Calculated properties

At the HSEsol level, Be2ZnTe3 in Cc, monoclinic (remark: without LO-TO splitting) shows a highest optical phonon frequency at Γ of 493 cm-1.

At the r2SCAN+U level, Ta2NiO6 in P42/mnm, tetragonal (remark: without LO-TO splitting) shows a highest optical phonon frequency at Γ of 886 cm-1.

At the r²SCAN level, NbO(PO4) in P4/n (remark: without LO-TO splitting) shows a highest optical phonon frequency at Γ of 1171 cm-1.

At the HSEsol level, CsMgP in P4/nmm (remark: without LO-TO splitting) shows a highest optical phonon frequency at Γ of 339 cm-1.

According to r2SCAN+U, Mn3Co2O8 in Pmn21, orthorhombic (remark: without LO-TO splitting) has a highest optical phonon frequency at Γ of 721 cm-1.

According to r2SCANh, ordered AgIn0.5Ga0.5O2 in C2/m, monoclinic (remark: without LO-TO splitting) has a highest optical phonon frequency at Γ of 653 cm-1.

At the HSE06 level, Ta2Ca4O9 in P21/c, monoclinic (remark: without LO-TO splitting) shows a highest optical phonon frequency at Γ of 826 cm-1.

At the r2SCAN+rVV10 level, CsYZnTe3 in Cmcm (remark: without LO-TO splitting) shows a highest optical phonon frequency at Γ of 198 cm-1.

At the r2SCANh level, weberite Pb2Sb2O7 in Ima2, orthorhombic (remark: without LO-TO splitting) shows a highest optical phonon frequency at Γ of 780 cm-1.

According to r²SCAN, Zn2BaO3 in Pna21, orthorhombic (remark: without LO-TO splitting) has a highest optical phonon frequency at Γ of 593 cm-1.

At the r2SCAN+U level, Li4CuNi3P4O16 in Pm, monoclinic (remark: without LO-TO splitting) shows a highest optical phonon frequency at Γ of 1129 cm-1.

At the r2SCAN0 level, Sr2AlNbO6 in Fm-3m (remark: without LO-TO splitting) shows a highest optical phonon frequency at Γ of 885 cm-1.